Crystal; System; Method; Remark; Isotropic hyperfine constant a(²⁹Si) [MHz]; ²⁹Si anisotropic hyperfine parameter b (with A∥ = a + 2b) [MHz]
diamond cubic silicon; vacancy–nitrogen complex (VSi–NSi), charge 0, spin 1/2, about Cs symmetry, nucleus: Si with 3 Si at 2.36 to 2.48 Å, 3.65 Å from the atom with the most spin, mean of 2 alike; PBEsol on HSE06 geometries; the isotropic part lacks core polarization; -43.0; -2.64